First-principles data

carbon in-diffusion at the stepped Rh(211) surface, 1.4 C atoms/nm², from the lowest-energy site within 2.15 Å below the surface to the lowest-energy site at a depth of 2.15–4.3 Å; r2SCAN+rVV10 on rescaled rev-vdW-DF2 geometries (remark: the same calculation in rev-vdW-DF2 missed its lab check; the slab may have a lower magnetic state); overall electronic energy barrier (w/o ZPVE) 2.09 eV
amorphous indium zinc oxide with an atomic In:Zn ratio of 1:5, Zn atom (bonded to 3 O and 1 H; to 4 O without the defect; 1.73 Å from the defect) at an O vacancy holding one H (charge +1; as H on metal; the missing O was bonded to 1 In and 3 Zn; nearest metals Zn at 2.1 Å, Zn at 2.2 Å, Zn at 2.4 Å, In at 2.4 Å and Zn at 3.1 Å); HSE06 on r2SCAN geometries (remark: such values missed their lab check; a learned potential made the glass); ⁶⁷Zn NQCC (C_Q) 14.0 MHz
gaseous NHMe, name: methylaminyl radical; G0W0@ωB97X-D3(BJ)//ωB97X-D3(BJ) (remark: not checked against measurements); E_B of occupied level 1 (numbered from the HOMO, degenerate levels grouped) 10.8 eV; E_B of occupied level 2 (numbered from the HOMO, degenerate levels grouped) 11.5 eV; E_B of occupied level 3 (numbered from the HOMO, degenerate levels grouped) 14.6 eV; E_B of occupied level 4 (numbered from the HOMO, degenerate levels grouped) 15.0 eV; E_B of occupied level 5 (numbered from the HOMO, degenerate levels grouped) 15.8 eV; E_B of occupied level 6 (numbered from the HOMO, degenerate levels grouped) 16.3 eV
zircon-type hafnium orthosilicate, Ta dopant on a Si site; HSE06; minimum Ta–O interatomic distance in charge state -4 1.95 Å; Ta displacement from the ideal lattice site, charge state -4 0.46 Å; minimum Ta–O interatomic distance in charge state -5 2.00 Å; Ta displacement from the ideal lattice site, charge state -5 0.50 Å